Calculated properties

Calculations on a Nb atom occupying a Ti lattice site in hexagonal Ti3SiC2 in P63/mmc (the lowest of the inequivalent sites) with PBEsol on r²SCAN geometries (remark: not checked against measurements) yield a heat of solution of niobium (references: bulk Nb and bulk Ti) of 0.33 eV.

Calculations on Hf on Al's site in OsAl in Pm-3m (rich limits set by the pure elements or spontaneous vacancies, ignoring other compounds) with RPBE on r²SCAN geometries (remark: not checked against measurements) yield a Hf impurity formation energy in the Os-rich limit, referenced to bulk Hf of -1.10 eV and a Hf impurity formation energy in the Al-rich limit, referenced to bulk Hf of -0.37 eV.